First-principles data

bixbyite-structure Y₂O₃(111) surface hydroxylated with 3.1 bridge-bonded OH per nm², reaction OH* + CF3COOH → O2CCF3* + H2O (surface group's replacement), 1.94 nm² supercell; ωB97M-V//r2SCAN+rVV10 (remark: not checked against measurements); E_rxn (separated products vs. separated reactants): -1.26 eV
clean MgO(100), surface Mg atom (bonded to 5 O, and to F of the adsorbate; 0.3 Å above the adsorbate-free surface's top heavy atom) beside reacted XeF2 (split into Xe (with no bond to the surface) and 2 × F (on Mg)), surface concentration Γ = 0.71 nm⁻²; PBEsol ΔSCF on r2SCAN+rVV10 geometries (remark: its lab check passed, but had no case like this; its calibration, in a metal, may not carry over; other products may be lower); Mg 2p3/2 core-level binding energy (CLBE, from the surface's pre-adsorption vacuum level, aligned to one measured peak): 53.75 eV
CH₃OH* → CH₃O* + H* on Mo(321) precovered with 10.8 F/nm², supercell area of 1.11 nm²; rev-vdW-DF2 (remark: not checked against measurements); reaction energy for separately adsorbed reactants and products: -0.87 eV
SiO₂ on Si₀.₇₅Ge₀.₂₅(001) pseudomorphic to Si, Si dangling bond (backed by two Si and one Ge, a model of the Pb1 centre) with added F near the interface, 1.0 Å from interface 1 on the Si₀.₇₅Ge₀.₂₅ side; HISS (remark: one site in one model; shallow levels aren't counted; a lower structure may be missing); thermodynamically stable charge state for all Fermi levels in the Si₀.₇₅Ge₀.₂₅ gap: 0.00 e
dissociation of adsorbed Rh(hfac) into an adsorbed Rh adatom and adsorbed hfac on Rh(100), hfac: hexafluoroacetylacetonate; r2SCAN+rVV10//rev-vdW-DF2 (remark: this method puts whole depositions too far uphill; a bond is so stretched that an adsorbate may be little more than its pieces); reaction energy for separately adsorbed reactants and products: -0.02 eV
amorphous In-Ga-Zn oxide (In:Ga:Zn = 3:1:1), O atom (neighbours Ga at 1.86 Å (which has 4 O), Zn at 1.92 Å (4 O), In at 2.09 Å (6 O); 2.47 Å from the defect) at an O vacancy holding two H (charge 0; as two H on metals; the missing O was bonded to 1 In and 2 Ga; nearest metals Ga at 2.0 Å, Ga at 2.2 Å, In at 2.7 Å, In at 3.4 Å and In at 3.6 Å); HSE06 on r2SCAN geometries (remark: such values missed their lab check; a learned potential made the glass); ¹⁷O C_Q: 4.09 MHz; quadrupolar asymmetry parameter η_Q: 0.50
cleavage of the Ge–Si bond by aqueous F⁻ in the GeH₂F-SiH₃ cluster model of SiGe, 1 M etchant, 3 more waters treated explicitly, associative channel, distinct from the lowest-lying path found; r2SCAN-D4/SMD//B3LYP-D4 (remark: this method missed its lab check; rough, as a constrained structure stands in for a saddle; ωB97M-V's barriers for Ge and SiGe are far above those from measured etch rates); largest free energy barrier at 25 °C measured from the reactants or any preceding minimum: 144.7 kJ/mol
zinc-blende SiGe, Au dopant on a Si site (Au_Si), an ordered alloy, charge +1, spin 1, about C1 symmetry, nucleus: Ge with 3 Si at 2.39 to 2.40 Å and 1 Au at 2.50 Å, 2.5 Å from the atom with the most spin; PBEsol on HSE06 geometries (remark: the ground state is unsure); net spin within the atom's Voronoi cell: 0.192 electrons